We ran a calculation of masses (PBEsol's bands fitted to HSE06's, without spin-orbit coupling) on Mo1 S1 Se1 (space group P-3m1, #164) and found that its assured HSE06 electron DOS effective mass is 2.27 m_0.